Computed values

Co$_4$Fe in R$\bar{3}$m, No. 166
functional: r2SCAN
ρ: 8.780 g/cc
mean nearest-neighbour distance: 2.475 Å
unit-cell edge length a: 2.495 Å
length of lattice vector c: 30.70 Å
mean Fe-site bond distance (CN = 12): 2.518 Å

In$_3$As$_2$S in P$\bar{3}$m1, No. 164
functional: PBEsol
ρ: 6.580 g/cc
mean nearest-neighbour distance: 2.787 Å
unit-cell edge length a: 3.984 Å
length of lattice vector c: 9.664 Å
mean In-site bond distance (CN = 6): 2.808 Å

AlAg$_2$KF$_6$ in Fm$\bar{3}$m, No. 225
functional: HSE06
ρ: 4.309 g/cc
mean nearest-neighbour distance: 2.109 Å
unit-cell edge length a: 8.481 Å
mean K-site bond distance (CN = 6): 2.438 Å

Sr2OsGa in R3m
functional: r2SCAN
ρ: 5.442 g/cc
mean nearest-neighbour distance: 2.857 Å
unit-cell edge length a: 4.287 Å
mean Os-site bond distance (CN = 3): 2.475 Å

PtZr$_2$Se$_3$STe$_2$ in Cm, No. 8
functional: r2SCAN+D3(BJ)
ρ: 6.581 g/cc
mean nearest-neighbour distance: 2.587 Å
unit-cell edge length a: 19.02 Å
lattice parameter b: 3.811 Å
length of lattice vector c: 6.281 Å
β (conventional cell): 91.83 °

C$_4$Nb$_7$Mo in P3m1, No. 156
functional: r2SCAN
ρ: 7.911 g/cc
mean nearest-neighbour distance: 2.174 Å
unit-cell edge length a: 6.245 Å
length of lattice vector c: 4.937 Å
average nearest-neighbor distance around Mo (CN = 3): 2.144 Å
average nearest-neighbor distance around Nb (CN = 3): 2.191 Å

Ca2AuPd in P4/mmm
functional: r2SCAN
ρ: 7.063 g/cc
mean nearest-neighbour distance: 3.082 Å
unit-cell edge length a: 5.013 Å
length of lattice vector c: 3.588 Å
mean Pd-site bond distance (CN = 8): 3.082 Å

BiSnPd$_4$ in F$\bar{4}$3m, No. 216
functional: r2SCAN
ρ: 11.31 g/cc
mean nearest-neighbour distance: 2.848 Å
unit-cell edge length a: 7.620 Å
mean Pd-site bond distance (CN = 6): 2.694 Å

InGa$_3$ScN$_5$ in Imm2, No. 44
functional: HSE06
ρ: 6.982 g/cc
mean nearest-neighbour distance: 2.125 Å
unit-cell edge length a: 3.079 Å
lattice parameter b: 4.415 Å
length of lattice vector c: 15.36 Å
average nearest-neighbor distance around Sc (CN = 6): 2.195 Å

AuLaF$_6$ in Fm$\bar{3}$m, No. 225
functional: PBEsol
remark: doubtful
ρ: 4.389 g/cc

InIrFeHf in F$\bar{4}$3m, No. 216, -2.4% isotropic strain within the (110) plane
functional: r2SCAN
ρ: 14.55 g/cc
mean nearest-neighbour distance: 2.676 Å
minimum first-shell distance around Fe: 2.673 Å
d$_{max}$ from Fe to its first coordination shell: 2.764 Å
(110) out-of-plane strain: 1.687 %

Ba$_2$STe in R$\bar{3}$m, No. 166
functional: PBEsol
ρ: 4.950 g/cc
mean nearest-neighbour distance: 3.266 Å
unit-cell edge length a: 4.673 Å
length of lattice vector c: 23.12 Å
mean Ba-site bond distance (CN = 6): 3.318 Å

BaZnSnSi2 in I-4m2
functional: r2SCAN
ρ: 5.328 g/cc
mean nearest-neighbour distance: 2.759 Å
unit-cell edge length a: 4.930 Å
length of lattice vector c: 9.683 Å
mean Sn-site bond distance (CN = 4): 2.745 Å

Ge$_2$Sn$_4$SiC in Amm2, No. 38
functional: r2SCAN
ρ: 5.460 g/cc
mean nearest-neighbour distance: 2.335 Å
unit-cell edge length a: 4.124 Å
lattice parameter b: 8.252 Å
length of lattice vector c: 11.80 Å
average nearest-neighbor distance around Si (CN = 2): 2.508 Å

CdMgSi$_2$Sb$_4$ in I$\bar{4}$, No. 82
functional: r2SCAN
ρ: 4.664 g/cc
mean nearest-neighbour distance: 2.649 Å
unit-cell edge length a: 6.365 Å
length of lattice vector c: 11.95 Å
average nearest-neighbor distance around Sb (CN = 4): 2.705 Å

NiTaGe in Pnma, No. 62
functional: r2SCAN
ρ: 12.36 g/cc
mean nearest-neighbour distance: 2.443 Å
unit-cell edge length a: 6.263 Å
lattice parameter b: 3.748 Å
length of lattice vector c: 7.152 Å
mean Ta-site bond distance (CN = 11): 2.786 Å